DFT results

With r2SCAN+rVV10, we obtain for the polar Pca2₁ phase of HfO₂ with 6.25 cat.% Ti ((111) film at -2% biaxial strain, one quasi-random Hf30Ti2O64 cell) a mean Hf charge state from Bader partitioning, positive for electron loss of 2.73 e.

Calculations on tetragonal (P42/nmc) HfO2 with C on 3.12% of the anion sites and compensating vacancies on 3.12% of the O sites (stress-free, Hf32C2O60 cell) with r2SCAN+rVV10 (remark: the tetragonal cell is distorted, and is tetragonal only on average) yield a mean Hf charge state from Bader partitioning, positive for electron loss of 2.70 e, a mean O charge state from Bader partitioning, positive for electron loss of -1.37 e and a mean C charge state from Bader partitioning, positive for electron loss of -2.08 e.

With r2SCAN+rVV10, we obtain for Pbca-Hf₀.₅Zr₀.₅O₂ (antipolar orthorhombic polymorph) (clamped to the polar phase's (011) plane at +1% biaxial strain, in its own lowest orientation, one quasi-random Hf16Zr16O64 cell) a mean Hf charge state from Bader partitioning, positive for electron loss of 2.73 e, a mean Zr charge state from Bader partitioning, positive for electron loss of 2.69 e and a mean O charge state from Bader partitioning, positive for electron loss of -1.36 e.

With r2SCAN+rVV10, we obtain for antipolar orthorhombic Pbca Hf₀.₅Zr₀.₅O₂ with 3.12% uncompensated O vacancies on the O sites (clamped to the polar phase's (111) plane at 0% biaxial strain, in its own lowest orientation, one quasi-random Hf16Zr16O62 cell) a mean Hf charge state from Bader partitioning, positive for electron loss of 2.72 e, a mean Zr charge state from Bader partitioning, positive for electron loss of 2.55 e and a mean O charge state from Bader partitioning, positive for electron loss of -1.36 e.

With r2SCAN+rVV10, we obtain for non-polar orthorhombic (Pbcn) Hf0.5Zr0.5O2 with Se on 6.25% of the anion sites (stress-free, one quasi-random Hf16Zr16O60Se4 cell) a mean Hf charge state from Bader partitioning, positive for electron loss of 2.69 e, a mean Zr charge state from Bader partitioning, positive for electron loss of 2.65 e, a mean O charge state from Bader partitioning, positive for electron loss of -1.35 e and a mean Se charge state from Bader partitioning, positive for electron loss of -1.07 e.